Relaxed structures from a DFT study of these cases:
- the O-S pair (interstitial O and S on Mo's site) in Mo (Im-3m); 108-site supercell
- interstitial O in Mo (Im-3m); 108-site supercell
- S on Mo's site in Mo (Im-3m); 108-site supercell

They can include metastable forms, forms that only their symmetry keeps from distorting, and reference structures, such as a clean host or a free molecule. Many lattices were held, and may come from another functional. Learned potentials proposed many of the starting structures, and made any amorphous part.

A supercell with interstitial O and S in place of Mo (107 Mo, 1 O and 1 S atoms), relaxed in r2SCAN:
109
Lattice="0 -9.4647 -9.4647 9.4647 -9.4647 0 -9.4647 -9.4647 0" pbc="T T T"
Mo 0.029 -25.211 -9.459
Mo 6.281 -18.958 -9.459
Mo -3.158 -18.932 -9.454
Mo 0.003 -18.932 -9.454
Mo -3.158 -15.772 -9.454
Mo 0.003 -15.772 -9.454
Mo 6.281 -15.746 -9.459
Mo 0.029 -9.493 -9.459
S 7.887 -17.352 -8.89
Mo 1.571 -23.668 -7.877
Mo -1.577 -23.605 -7.881
Mo -4.738 -20.513 -7.885
Mo -1.577 -20.508 -7.884
Mo 1.583 -20.513 -7.885
Mo 4.739 -20.501 -7.877
Mo -7.83 -17.352 -7.881
Mo -4.733 -17.352 -7.884
Mo -1.577 -17.352 -7.874
Mo 1.579 -17.352 -7.884
Mo 4.675 -17.352 -7.881
Mo -4.738 -14.191 -7.885
Mo -1.577 -14.196 -7.884
Mo 1.583 -14.191 -7.885
Mo 4.739 -14.203 -7.877
Mo -1.577 -11.099 -7.881
Mo 1.571 -11.036 -7.877
O 7.887 -17.352 -6.504
Mo -0.013 -25.252 -6.342
Mo 0.003 -22.087 -6.306
Mo -3.158 -18.933 -6.316
Mo 0.003 -18.933 -6.316
Mo 3.157 -18.933 -6.306
Mo 6.322 -18.917 -6.342
Mo -6.312 -15.771 -6.306
Mo -3.158 -15.771 -6.316
Mo 0.003 -15.771 -6.316
Mo 3.157 -15.771 -6.306
Mo 6.322 -15.787 -6.342
Mo -6.31 -12.62 -6.31
Mo -3.158 -12.617 -6.306
Mo 0.003 -12.617 -6.306
Mo 3.155 -12.62 -6.31
Mo 6.306 -12.622 -6.306
Mo -0.013 -9.452 -6.342
Mo 3.153 -9.468 -6.306
Mo -1.577 -17.352 -4.769
Mo -1.577 -20.511 -4.739
Mo 1.59 -20.519 -4.731
Mo -4.736 -17.352 -4.739
Mo 1.581 -17.352 -4.739
Mo 4.733 -17.352 -4.721
Mo -7.899 -14.209 -4.743
Mo -4.744 -14.185 -4.731
Mo -1.577 -14.193 -4.739
Mo 1.59 -14.185 -4.731
Mo 4.744 -14.209 -4.743
Mo 7.887 -14.198 -4.721
Mo 4.72 -11.054 -4.731
Mo -4.72 -11.03 -4.743
Mo -1.577 -11.041 -4.721
Mo 1.565 -11.03 -4.743
Mo 1.577 -7.887 -4.721
Mo -1.577 -7.887 -4.512
Mo 0.015 -18.945 -3.179
Mo -3.17 -15.759 -3.179
Mo 0.015 -15.759 -3.179
Mo 3.16 -15.774 -3.157
Mo -6.31 -12.62 -3.155
Mo -3.155 -12.615 -3.157
Mo 0 -12.615 -3.157
Mo 3.155 -12.62 -3.155
Mo 6.31 -12.625 -3.157
Mo -6.305 -9.465 -3.157
Mo 3.15 -9.465 -3.157
Mo 6.294 -9.48 -3.179
Mo 3.15 -6.31 -3.157
Mo 0 -3.16 -3.157
Mo -3.161 -9.471 -3.133
Mo 0.006 -9.471 -3.133
Mo -3.161 -6.304 -3.133
Mo 0.006 -6.304 -3.133
Mo -1.577 -17.352 -1.774
Mo 1.588 -17.352 -1.595
Mo -4.738 -14.192 -1.578
Mo -1.577 -14.186 -1.595
Mo 1.583 -14.192 -1.578
Mo 4.725 -14.19 -1.579
Mo 7.887 -11.053 -1.595
Mo -7.882 -11.048 -1.578
Mo -4.739 -11.049 -1.579
Mo -1.577 -11.043 -1.565
Mo 1.584 -11.049 -1.579
Mo 4.727 -11.048 -1.578
Mo -4.733 -7.887 -1.565
Mo 1.578 -7.887 -1.565
Mo 4.721 -7.887 -1.595
Mo -1.577 -4.732 -1.565
Mo 1.584 -4.725 -1.579
Mo -1.577 -7.887 -1.504
Mo 3.159 -15.769 -0.005
Mo -3.16 -12.616 -0.005
Mo 0.005 -12.616 -0.005
Mo 3.155 -12.62 0.001
Mo 6.304 -12.623 -0.005
Mo -6.306 -9.47 -0.005
Mo 3.151 -9.47 -0.005
Mo 3.151 -6.304 -0.005
Mo 0.005 -3.159 -0.005
Mo 3.155 -3.155 0.001

A supercell with interstitial O and S in place of Mo (107 Mo, 1 O and 1 S atoms), relaxed in r2SCAN:
109
Lattice="0 -9.4647 -9.4647 9.4647 -9.4647 0 -9.4647 -9.4647 0" pbc="T T T"
Mo 0.008 -22.086 -9.462
Mo 3.157 -18.937 -9.462
Mo -6.325 -15.785 -9.451
Mo -3.145 -12.604 -9.451
Mo -3.162 -18.934 -9.44
Mo 0.006 -18.936 -9.437
Mo -3.17 -15.759 -9.443
Mo 0.005 -15.767 -9.44
Mo 7.895 -17.359 -8.248
Mo 1.569 -23.677 -7.877
Mo -1.58 -23.646 -7.913
Mo -4.738 -20.519 -7.889
Mo -1.579 -20.512 -7.879
Mo 1.587 -20.516 -7.883
Mo 4.747 -20.499 -7.877
Mo -7.908 -17.386 -7.888
Mo -1.579 -17.35 -7.852
Mo 1.582 -17.35 -7.879
Mo -4.739 -17.348 -7.883
Mo 4.716 -17.35 -7.913
Mo -4.742 -14.187 -7.876
Mo -1.582 -14.19 -7.883
Mo 1.59 -14.192 -7.889
Mo 4.733 -14.198 -7.887
Mo -1.543 -11.022 -7.888
Mo 1.583 -11.047 -7.891
Mo 0.002 -22.097 -6.31
Mo -6.275 -18.915 -6.31
Mo -3.167 -18.933 -6.31
Mo 0.003 -18.932 -6.31
Mo 3.167 -18.931 -6.31
Mo 6.291 -18.902 -6.31
O 7.77 -17.235 -6.31
Mo -6.333 -15.789 -6.31
Mo -3.163 -15.766 -6.31
Mo 0.004 -15.763 -6.31
Mo 3.159 -15.777 -6.31
Mo 6.29 -15.754 -6.31
Mo 9.438 -15.756 -6.31
Mo -0.014 -12.654 -6.31
Mo -6.306 -12.623 -6.31
Mo -3.14 -12.597 -6.31
Mo 3.164 -12.629 -6.31
Mo 6.312 -12.624 -6.31
S 0.279 -9.744 -6.31
Mo -1.579 -17.35 -4.768
Mo -1.579 -20.512 -4.741
Mo 1.587 -20.516 -4.737
Mo 1.582 -17.35 -4.741
Mo -4.739 -17.348 -4.737
Mo 4.716 -17.35 -4.707
Mo -7.895 -14.212 -4.742
Mo -4.742 -14.187 -4.744
Mo -1.582 -14.19 -4.737
Mo 1.59 -14.192 -4.73
Mo 4.733 -14.198 -4.732
Mo 7.885 -14.181 -4.707
Mo 4.727 -11.054 -4.73
Mo -4.717 -11.034 -4.742
Mo -1.543 -11.022 -4.731
Mo 1.583 -11.047 -4.729
Mo 1.557 -7.922 -4.731
Mo -1.57 -7.895 -4.371
Mo -3.162 -18.934 -3.18
Mo 0.006 -18.936 -3.183
Mo -3.17 -15.759 -3.176
Mo 0.005 -15.767 -3.18
Mo -9.457 -12.622 -3.158
Mo -6.299 -12.63 -3.153
Mo -3.145 -12.604 -3.169
Mo 0.006 -12.613 -3.154
Mo -6.308 -9.473 -3.158
Mo 3.148 -9.471 -3.154
Mo 3.14 -6.32 -3.169
Mo 3.162 -15.771 -3.147
Mo 3.163 -12.628 -3.14
Mo 6.306 -12.627 -3.147
Mo -3.163 -9.477 -3.111
Mo -0.003 -9.462 -3.051
Mo -3.157 -6.308 -3.118
Mo 0.012 -6.302 -3.111
Mo -1.588 -17.341 -1.711
Mo 1.583 -17.351 -1.602
Mo -4.739 -14.19 -1.587
Mo -1.577 -14.186 -1.602
Mo 1.581 -14.194 -1.577
Mo 4.725 -14.19 -1.568
Mo -7.873 -11.056 -1.584
Mo 1.591 -11.056 -1.57
Mo -4.735 -11.046 -1.578
Mo -1.579 -11.047 -1.553
Mo 4.73 -11.046 -1.577
Mo 7.886 -11.047 -1.602
Mo -4.743 -7.888 -1.553
Mo 1.583 -7.886 -1.553
Mo 4.721 -7.888 -1.602
Mo -1.577 -4.721 -1.553
Mo 1.581 -4.73 -1.578
Mo -1.588 -7.876 -1.443
Mo -0.003 -18.926 -0.103
Mo -3.157 -15.773 -0.037
Mo 0.012 -15.766 -0.044
Mo -6.301 -12.628 -0.014
Mo -3.159 -12.627 -0.008
Mo 3.165 -12.63 -0.002
Mo -6.317 -9.471 0
Mo 6.302 -9.477 -0.044
Mo 3.162 -6.306 -0.008
Mo 0.006 -3.148 0

A supercell with interstitial O and S in place of Mo (107 Mo, 1 O and 1 S atoms), relaxed in r2SCAN:
109
Lattice="0 -9.4647 -9.4647 9.4647 -9.4647 0 -9.4647 -9.4647 0" pbc="T T T"
Mo 3.152 -22.09 -9.463
Mo -3.164 -18.937 -9.454
Mo -0.004 -18.941 -9.451
Mo -3.169 -15.776 -9.451
Mo 3.133 -15.774 -9.463
Mo -0.001 -12.647 -9.462
Mo 3.149 -12.627 -9.464
Mo -0.019 -22.033 -9.449
Mo -6.283 -15.807 -9.448
Mo -0.009 -15.783 -9.443
Mo 8.377 -16.946 -8.443
Mo 1.567 -23.673 -7.872
Mo -1.578 -23.641 -7.894
Mo -4.743 -20.517 -7.884
Mo -1.585 -20.504 -7.876
Mo 1.584 -20.511 -7.876
Mo 4.742 -20.496 -7.885
Mo -7.841 -17.356 -7.867
Mo -4.722 -17.359 -7.874
Mo -1.58 -17.354 -7.868
Mo 1.576 -17.357 -7.877
Mo 4.71 -17.354 -7.92
Mo -4.74 -14.189 -7.876
Mo -1.583 -14.197 -7.877
Mo 1.58 -14.197 -7.871
Mo 4.735 -14.202 -7.873
Mo -1.576 -11.056 -7.922
Mo 1.577 -11.049 -7.872
O 7.783 -17.446 -6.566
Mo 0 -22.081 -6.296
Mo -3.169 -18.944 -6.303
Mo -0.002 -18.933 -6.305
Mo 3.155 -18.937 -6.299
Mo 6.297 -18.937 -6.342
Mo -6.306 -15.774 -6.299
Mo -3.159 -15.773 -6.305
Mo -0.003 -15.776 -6.299
Mo 3.155 -15.778 -6.303
Mo 6.309 -15.806 -6.349
Mo -6.308 -12.619 -6.308
Mo -3.162 -12.614 -6.307
Mo -0.005 -12.62 -6.306
Mo 3.154 -12.619 -6.303
Mo 6.308 -12.635 -6.307
Mo -0.024 -9.468 -6.344
Mo 3.143 -9.462 -6.308
Mo 0.054 -6.273 -6.209
Mo -1.586 -17.357 -4.75
Mo -1.577 -20.512 -4.731
Mo 1.582 -20.512 -4.722
Mo -4.737 -17.353 -4.732
Mo 1.577 -17.356 -4.733
Mo 4.722 -17.355 -4.719
Mo -7.891 -14.198 -4.719
Mo -4.74 -14.192 -4.725
Mo -1.586 -14.19 -4.731
Mo 1.583 -14.191 -4.722
Mo 4.736 -14.212 -4.738
Mo 7.879 -14.191 -4.716
Mo 4.722 -11.053 -4.724
Mo -4.728 -11.037 -4.745
Mo -1.58 -11.045 -4.723
Mo 1.567 -11.038 -4.739
Mo 1.585 -7.895 -4.705
Mo -1.577 -7.884 -4.532
Mo -3.159 -18.932 -3.166
Mo 0.001 -18.94 -3.163
Mo -3.167 -15.767 -3.168
Mo -0.013 -15.803 -3.195
Mo -6.308 -12.612 -3.155
Mo -3.164 -12.619 -3.159
Mo -0.005 -12.621 -3.158
Mo 3.158 -12.622 -3.158
Mo 6.298 -12.62 -3.155
Mo 3.154 -9.475 -3.156
Mo 3.137 -18.918 -3.139
Mo 3.147 -15.782 -3.149
Mo -3.171 -9.473 -3.144
Mo 0.002 -9.475 -3.135
Mo -3.167 -6.305 -3.137
Mo -0.001 -6.308 -3.111
Mo 3.151 -6.312 -3.146
Mo -0.008 -3.16 -3.147
Mo -1.611 -17.365 -1.642
Mo 1.565 -17.342 -1.57
Mo -4.746 -14.193 -1.576
Mo -1.589 -14.194 -1.583
Mo 1.577 -14.205 -1.575
Mo 4.718 -14.189 -1.576
Mo -7.888 -11.06 -1.573
Mo -4.747 -11.05 -1.575
Mo 1.586 -11.058 -1.577
Mo 7.875 -11.057 -1.596
Mo -1.587 -11.044 -1.571
Mo 4.734 -11.041 -1.568
Mo -4.735 -7.891 -1.565
Mo 1.572 -7.898 -1.561
Mo 4.714 -7.899 -1.594
Mo -1.587 -4.737 -1.562
Mo 1.577 -4.734 -1.566
Mo -1.583 -7.892 -1.512
S 0.067 -15.297 -0.103
Mo -3.173 -12.619 -0.002
Mo -6.313 -9.477 0.001
Mo 3.145 -9.475 0
Mo 6.316 -9.46 -0.005
Mo 6.213 -6.305 -0.041
Mo -3.164 -3.163 -0.001
Mo 0.035 -0.095 -0.048
